Relaxed structures from a DFT study of N on As's site at the As core of the 90° Shockley partial in BAs (F-43m)

They can include metastable forms and reference structures, such as a clean host or a free molecule. Learned potentials proposed many of the starting structures, and made any amorphous part.

The defect in the dipole's cell (As287B288N), relaxed in r2SCAN:
576
Lattice="16.5858 -16.6472 0.0114 18.557 16.6472 -0.0169 0 0 13.5337" pbc="T T T"
As 17.334 -14.202 0.032
B 19.247 -13.491 0.03
As 13.285 -11.446 0.019
As 19.154 -11.415 0.02
B 15.236 -10.739 0.022
B 21.071 -10.692 0.013
As 9.279 -8.692 0.016
As 15.198 -8.656 0.016
As 21.041 -8.633 0.009
B 11.25 -7.971 0.004
B 17.154 -7.965 0.015
As 17.171 -5.889 0.015
B 7.259 -5.176 0.012
B 13.256 -5.178 0.011
B 19.129 -5.2 0.011
As 30.647 -3.218 -0.002
As 7.192 -3.081 0.006
As 13.335 -3.088 0.013
As 19.207 -3.131 0.014
B 3.223 -2.432 0.03
B 15.345 -2.417 0.014
B 21.159 -2.447 0.001
As 32.372 -0.375 -0.003
As 15.565 -0.34 0.028
B 17.544 0.346 0.011
B 1.009 0.355 0.05
As 17.792 2.42 0.011
As 30.002 2.369 0.019
As 6.492 2.493 0.01
As 12.064 2.558 0.024
B 19.782 3.107 0.006
B 31.942 3.123 0.015
B 14 3.178 0.01
As 25.847 5.103 -0.002
As 14.078 5.231 0.007
As 19.893 5.184 0.008
B 27.836 5.828 0
B 16.023 5.902 0.006
B 21.878 5.859 0.007
As 21.91 7.948 0.008
As 16.055 7.965 0.006
B 12.192 8.649 0.005
B 23.878 8.643 0.009
B 17.999 8.655 0.005
As 12.182 10.689 0.014
As 17.98 10.729 0.004
As 23.862 10.744 0.005
B 14.109 11.378 -0.005
B 19.921 11.425 0.006
As 19.844 13.506 0.008
B 15.951 14.178 0
B 26.911 -2.57 0.072
As 3.001 -0.336 0.076
B 6.745 0.396 0.083
As 27.187 -0.583 0.316
B 11.602 0.573 0.3
B 9.949 0.568 0.997
As 9.325 2.547 1.529
As 10.302 -3.009 1.593
As 29.47 -0.545 1.552
As 24.204 -0.422 1.57
B 7.363 5.981 1.643
As 14.409 -14.216 1.718
B 16.337 -13.502 1.721
As 16.235 -11.427 1.712
As 22.039 -11.387 1.695
B 12.252 -10.79 1.709
B 18.171 -10.729 1.71
As 12.232 -8.677 1.701
As 18.133 -8.654 1.705
As 23.929 -8.631 1.675
B 8.289 -7.976 1.708
B 14.205 -7.972 1.709
B 20.074 -7.956 1.702
B 25.867 -7.97 1.68
As 14.223 -5.876 1.709
As 20.09 -5.89 1.7
As 25.859 -5.93 1.679
As 8.29 -5.847 1.698
B 27.802 -5.308 1.733
B 16.203 -5.196 1.708
B 22.038 -5.207 1.694
B 10.277 -5.13 1.653
As 4.247 -3.107 1.723
As 16.285 -3.113 1.714
As 22.105 -3.142 1.689
B 29.699 -2.571 1.691
B 24.064 -2.487 1.707
B 6.204 -2.368 1.733
B 12.381 -2.354 1.687
B 18.269 -2.43 1.706
As 18.466 -0.354 1.702
B 20.457 0.329 1.675
B 33.242 0.344 1.701
B 14.689 0.363 1.732
As 26.727 2.293 1.74
As 14.9 2.442 1.705
As 20.741 2.392 1.688
As 3.643 2.459 1.714
B 22.791 3.007 1.657
B 28.868 2.968 1.7
B 16.862 3.121 1.705
B 5.522 3.201 1.692
B 11.178 3.312 1.685
As 22.867 5.121 1.678
As 28.824 5.107 1.693
As 16.968 5.196 1.7
As 11.202 5.319 1.69
B 24.861 5.809 1.701
B 13.143 5.939 1.695
B 18.932 5.882 1.699
As 24.878 7.936 1.697
As 13.158 7.978 1.698
As 18.97 7.961 1.698
B 15.093 8.657 1.697
B 20.93 8.65 1.698
As 15.073 10.715 1.697
As 20.914 10.738 1.699
B 16.999 11.416 1.696
B 22.869 11.449 1.699
As 16.923 13.487 1.694
B 18.837 14.196 1.698
As 18.626 16.291 1.708
As 27.793 -3.284 1.763
As 12.726 -0.279 1.772
B 26.165 0.263 1.847
B 3.972 0.376 1.778
As 6.036 -0.265 1.873
As 9.845 -0.234 3.03
B 9.402 -2.3 3.295
B 23.304 0.284 3.305
B 30.246 0.302 3.335
B 8.352 3.284 3.251
As 8.328 5.31 3.314
As 17.331 -14.203 3.413
B 19.244 -13.491 3.413
As 13.277 -11.453 3.4
As 19.149 -11.421 3.402
B 15.232 -10.746 3.401
B 21.07 -10.716 3.394
As 9.277 -8.693 3.398
As 15.198 -8.661 3.398
As 21.034 -8.656 3.391
B 11.245 -7.96 3.389
B 17.155 -7.969 3.397
B 22.965 -7.972 3.376
As 17.175 -5.89 3.396
As 22.967 -5.931 3.383
As 11.253 -5.839 3.372
B 24.908 -5.306 3.383
B 13.246 -5.163 3.401
B 19.135 -5.201 3.393
B 7.309 -5.119 3.4
As 24.919 -3.291 3.385
As 30.633 -3.199 3.406
As 13.304 -3.064 3.411
As 19.218 -3.127 3.391
As 7.299 -2.978 3.396
B 3.203 -2.437 3.407
B 15.331 -2.41 3.41
B 21.181 -2.447 3.384
As 21.348 -0.372 3.371
As 32.279 -0.382 3.357
As 2.973 -0.341 3.424
As 15.549 -0.333 3.447
B 17.553 0.346 3.418
B 0.996 0.355 3.406
B 11.786 0.399 3.448
As 23.714 2.337 3.399
As 17.8 2.42 3.396
As 29.963 2.375 3.379
As 12.026 2.489 3.375
As 6.47 2.561 3.398
B 25.81 2.992 3.448
B 13.977 3.142 3.393
B 19.794 3.103 3.387
B 31.923 3.112 3.383
As 25.841 5.111 3.419
As 14.065 5.211 3.388
As 19.9 5.182 3.387
B 21.889 5.846 3.379
B 27.836 5.826 3.393
B 16.016 5.888 3.391
B 10.248 5.984 3.371
As 21.922 7.948 3.383
As 10.245 8.014 3.377
As 16.049 7.957 3.389
B 12.194 8.645 3.392
B 17.995 8.649 3.39
B 23.894 8.658 3.387
As 12.183 10.678 3.404
As 17.975 10.725 3.389
As 23.889 10.774 3.385
B 14.1 11.39 3.392
B 19.915 11.419 3.39
As 19.832 13.5 3.389
B 15.938 14.181 3.381
B 26.822 -2.595 3.464
As 26.5 -0.59 3.7
B 6.926 0.565 3.697
B 8.569 0.559 4.405
As 24.238 -0.562 4.934
As 9.19 2.53 4.93
As 10.29 -3.008 5.043
B 7.369 5.964 5.032
As 14.386 -14.221 5.099
B 16.323 -13.51 5.101
As 16.227 -11.433 5.096
As 22.035 -11.382 5.094
B 12.275 -10.757 5.091
B 18.165 -10.735 5.094
As 12.247 -8.66 5.082
As 18.128 -8.66 5.09
As 23.931 -8.642 5.065
B 8.288 -7.978 5.092
B 14.214 -7.963 5.089
B 20.068 -7.968 5.084
B 25.87 -7.976 5.083
As 8.29 -5.853 5.088
As 14.233 -5.873 5.087
As 20.082 -5.904 5.085
As 25.866 -5.948 5.089
B 27.804 -5.302 5.104
B 16.212 -5.195 5.088
B 22.025 -5.234 5.077
B 10.271 -5.131 5.069
As 27.786 -3.271 5.126
As 22.08 -3.182 5.078
As 4.227 -3.126 5.089
As 16.302 -3.115 5.091
B 24.021 -2.574 5.066
B 29.652 -2.5 5.086
B 6.164 -2.371 5.086
B 18.289 -2.428 5.088
B 12.333 -2.349 5.124
As 18.496 -0.352 5.097
As 29.462 -0.408 5.071
B 20.477 0.337 5.081
B 33.207 0.34 5.072
B 3.85 0.372 5.128
As 26.973 2.336 5.131
As 14.887 2.441 5.094
As 20.736 2.406 5.086
As 3.637 2.463 5.094
B 16.863 3.115 5.088
B 22.756 3.068 5.085
B 28.946 3.075 5.094
B 5.525 3.218 5.094
B 11.127 3.188 5.061
As 16.969 5.193 5.084
As 22.854 5.155 5.084
As 28.873 5.163 5.083
As 11.172 5.252 5.063
B 24.848 5.842 5.092
B 13.122 5.903 5.078
B 18.936 5.875 5.083
As 13.146 7.953 5.08
As 18.971 7.955 5.081
As 24.873 7.951 5.083
B 15.085 8.643 5.079
B 20.933 8.634 5.081
As 15.069 10.703 5.079
As 20.912 10.725 5.078
B 16.994 11.417 5.078
B 22.863 11.434 5.077
As 16.92 13.493 5.078
B 18.839 14.197 5.079
As 18.624 16.292 5.076
As 5.8 -0.285 5.176
As 12.496 -0.256 5.246
B 27.494 0.293 5.222
B 14.576 0.37 5.152
As 8.675 -0.264 6.408
B 9.138 -2.331 6.669
As 21.428 -0.378 6.749
B 8.348 3.264 6.664
As 8.319 5.295 6.72
As 17.328 -14.204 6.796
B 19.243 -13.494 6.795
As 13.28 -11.449 6.787
As 19.15 -11.419 6.787
B 15.233 -10.741 6.789
B 21.068 -10.699 6.78
As 9.28 -8.69 6.785
As 15.198 -8.656 6.783
As 21.036 -8.643 6.778
B 11.251 -7.97 6.771
B 17.156 -7.965 6.783
B 22.97 -7.956 6.761
As 11.268 -5.86 6.754
As 17.176 -5.886 6.783
As 22.979 -5.909 6.772
B 24.919 -5.255 6.781
B 7.259 -5.177 6.779
B 13.258 -5.177 6.778
B 19.138 -5.199 6.78
As 24.951 -3.214 6.783
As 30.63 -3.201 6.771
As 7.192 -3.081 6.773
As 13.338 -3.087 6.779
As 19.225 -3.124 6.782
B 26.882 -2.594 6.826
B 3.221 -2.433 6.795
B 15.351 -2.416 6.781
B 21.197 -2.447 6.776
As 32.32 -0.374 6.779
As 2.993 -0.338 6.836
As 15.579 -0.339 6.797
B 17.569 0.344 6.785
B 23.454 0.288 6.785
B 30.353 0.29 6.777
B 0.995 0.353 6.806
B 6.745 0.395 6.849
As 23.751 2.344 6.76
As 17.802 2.419 6.783
As 29.982 2.363 6.789
As 6.491 2.493 6.777
As 12.064 2.56 6.791
B 25.82 3.004 6.782
B 19.795 3.101 6.784
B 31.928 3.118 6.783
B 14.001 3.179 6.777
As 25.846 5.119 6.773
As 14.078 5.232 6.774
As 19.898 5.179 6.78
B 21.886 5.839 6.788
B 27.838 5.832 6.773
B 16.023 5.902 6.773
B 10.246 5.964 6.756
As 21.915 7.937 6.78
As 10.243 8.001 6.765
As 16.054 7.966 6.772
B 12.192 8.639 6.77
B 23.879 8.64 6.778
B 17.999 8.655 6.771
As 12.18 10.674 6.779
As 17.978 10.73 6.77
As 23.862 10.742 6.772
B 14.099 11.388 6.764
B 19.92 11.424 6.77
As 19.841 13.506 6.772
B 15.938 14.183 6.767
As 27.1 -0.583 7.002
B 11.601 0.574 7.066
B 9.948 0.568 7.763
As 9.324 2.546 8.296
B 10.277 -5.13 8.42
As 10.302 -3.009 8.36
B 7.362 5.982 8.414
As 14.409 -14.216 8.483
B 16.336 -13.501 8.485
As 16.235 -11.426 8.479
As 22.039 -11.387 8.463
B 12.252 -10.79 8.478
B 18.171 -10.728 8.477
As 12.233 -8.677 8.469
As 18.135 -8.652 8.473
As 23.927 -8.63 8.45
B 8.29 -7.975 8.478
B 14.206 -7.971 8.476
B 20.076 -7.954 8.47
B 25.863 -7.965 8.473
As 14.225 -5.875 8.476
As 20.095 -5.886 8.472
As 25.855 -5.922 8.488
As 8.29 -5.847 8.466
B 27.805 -5.327 8.489
B 16.206 -5.194 8.475
B 22.043 -5.201 8.467
As 27.804 -3.316 8.506
As 4.247 -3.106 8.488
As 16.291 -3.111 8.479
As 22.118 -3.136 8.476
B 29.692 -2.559 8.475
B 24.079 -2.478 8.472
B 6.204 -2.368 8.499
B 12.381 -2.354 8.452
B 18.279 -2.429 8.474
As 29.434 -0.529 8.459
As 18.497 -0.356 8.479
As 12.726 -0.279 8.536
B 20.513 0.326 8.473
B 33.244 0.344 8.465
B 3.969 0.376 8.54
B 14.69 0.363 8.495
As 26.734 2.299 8.506
As 14.9 2.442 8.471
As 20.757 2.39 8.475
As 3.642 2.459 8.48
B 22.805 2.998 8.506
B 28.868 2.962 8.475
B 16.863 3.121 8.471
B 5.521 3.2 8.459
B 11.178 3.312 8.453
As 22.873 5.117 8.488
As 28.827 5.104 8.467
As 16.968 5.196 8.466
As 11.201 5.319 8.46
B 24.864 5.812 8.483
B 13.143 5.939 8.463
B 18.932 5.882 8.467
As 24.878 7.937 8.47
As 13.158 7.978 8.466
As 18.97 7.961 8.464
B 15.092 8.659 8.462
B 20.931 8.65 8.465
As 15.072 10.718 8.461
As 20.914 10.738 8.464
B 16.998 11.419 8.461
B 22.868 11.449 8.465
As 16.92 13.49 8.458
B 18.836 14.197 8.461
As 18.625 16.292 8.467
As 24.249 -0.42 8.576
As 6.034 -0.265 8.637
B 26.187 0.273 8.567
As 9.845 -0.235 9.796
B 8.352 3.285 10.019
B 22.974 -7.946 10.147
As 11.254 -5.839 10.138
B 9.402 -2.3 10.06
B 30.364 0.298 10.124
As 29.988 2.366 10.15
As 12.026 2.487 10.14
As 8.328 5.311 10.083
B 10.249 5.984 10.143
As 17.334 -14.201 10.178
B 19.247 -13.487 10.179
As 13.284 -11.451 10.168
As 19.153 -11.415 10.169
B 15.235 -10.742 10.169
B 21.074 -10.706 10.162
As 9.279 -8.694 10.167
As 15.2 -8.659 10.166
As 21.042 -8.642 10.16
B 11.246 -7.96 10.156
B 17.156 -7.967 10.165
As 17.176 -5.889 10.164
As 22.982 -5.893 10.162
B 13.246 -5.162 10.167
B 19.133 -5.198 10.162
B 24.905 -5.193 10.189
B 7.309 -5.117 10.167
As 30.644 -3.201 10.172
As 13.304 -3.064 10.176
As 19.216 -3.129 10.162
As 24.934 -3.115 10.21
As 7.299 -2.977 10.162
B 26.888 -2.576 10.192
B 3.204 -2.435 10.172
B 15.331 -2.409 10.173
B 21.168 -2.445 10.167
As 27.114 -0.577 10.156
As 21.389 -0.386 10.191
As 32.339 -0.372 10.153
As 2.977 -0.339 10.187
As 15.547 -0.333 10.209
B 17.55 0.347 10.18
B 1.004 0.356 10.167
B 11.786 0.398 10.212
As 17.798 2.421 10.163
As 6.47 2.562 10.165
B 25.824 2.981 10.233
B 13.975 3.143 10.159
B 19.791 3.104 10.159
B 31.934 3.118 10.15
As 25.848 5.104 10.193
As 14.065 5.212 10.154
As 19.898 5.185 10.156
B 27.839 5.826 10.163
B 16.015 5.889 10.156
B 21.885 5.861 10.158
As 10.247 8.014 10.153
As 16.049 7.957 10.153
As 21.919 7.957 10.153
B 12.196 8.649 10.161
B 17.994 8.65 10.155
B 23.893 8.662 10.156
As 12.187 10.683 10.171
As 17.975 10.725 10.153
As 23.889 10.776 10.152
B 14.107 11.389 10.161
B 19.915 11.422 10.154
As 19.833 13.501 10.152
B 15.95 14.184 10.152
As 23.76 2.258 10.26
B 23.432 0.094 10.523
B 6.925 0.566 10.464
B 8.569 0.559 11.172
As 9.19 2.528 11.696
As 12.248 -8.66 11.848
As 23.936 -8.63 11.832
B 25.87 -7.952 11.849
B 22.037 -5.192 11.847
B 10.271 -5.131 11.836
As 10.289 -3.008 11.81
B 23.982 -2.135 11.85
N 23.871 -0.596 11.84
As 29.537 -0.404 11.84
B 20.436 0.329 11.85
B 33.271 0.345 11.844
B 11.128 3.185 11.827
As 11.175 5.247 11.829
As 16.965 5.195 11.849
As 28.88 5.158 11.849
B 13.122 5.905 11.846
B 18.931 5.879 11.847
B 7.371 5.972 11.799
As 13.147 7.957 11.849
As 18.969 7.958 11.846
B 15.089 8.64 11.845
B 20.929 8.645 11.847
As 15.076 10.697 11.843
As 20.91 10.732 11.845
B 17 11.414 11.845
B 22.862 11.437 11.844
As 16.93 13.489 11.843
B 18.847 14.197 11.848
As 14.404 -14.219 11.866
B 16.334 -13.504 11.869
As 16.234 -11.428 11.863
As 22.038 -11.377 11.86
B 12.279 -10.757 11.858
B 18.17 -10.728 11.861
As 18.134 -8.653 11.857
B 8.288 -7.977 11.858
B 14.214 -7.963 11.855
B 20.074 -7.952 11.852
As 8.289 -5.852 11.855
As 14.231 -5.874 11.853
As 20.092 -5.885 11.853
As 25.868 -5.911 11.854
B 27.812 -5.282 11.872
B 16.208 -5.195 11.855
As 27.806 -3.249 11.886
As 4.227 -3.124 11.856
As 16.295 -3.116 11.856
As 22.106 -3.127 11.853
B 29.681 -2.501 11.855
B 6.164 -2.37 11.853
B 18.276 -2.429 11.853
B 12.332 -2.349 11.889
As 18.473 -0.352 11.861
As 5.801 -0.284 11.943
B 3.851 0.373 11.895
B 14.571 0.37 11.915
As 26.998 2.317 11.889
As 14.884 2.441 11.859
As 20.731 2.402 11.853
As 3.638 2.466 11.861
B 16.857 3.117 11.851
B 22.757 3.085 11.852
B 28.961 3.067 11.857
B 5.526 3.221 11.861
As 22.851 5.162 11.851
B 24.848 5.841 11.858
As 24.874 7.95 11.85
As 18.658 16.296 11.85
As 12.494 -0.257 12.011
B 27.499 0.275 11.971
As 8.675 -0.264 13.176
B 23.447 0.09 13.158
B 9.138 -2.33 13.436
As 23.759 2.26 13.449
B 8.348 3.265 13.429
B 22.978 -7.94 13.524
As 11.266 -5.861 13.52
As 22.986 -5.885 13.53
B 24.915 -5.181 13.516
As 24.941 -3.093 13.508
As 21.38 -0.388 13.508
B 30.43 0.303 13.514
B 25.823 2.976 13.524
As 8.32 5.295 13.484
B 10.248 5.963 13.516
As 10.247 7.999 13.519
